α-LiAlO$_{2}$, 300 K
functional: r2SCAN meta-GGA
median speed (heat carriers along the best direction): 4.6 km/s
median lifetime (heat carriers along the best direction): 2.5 ps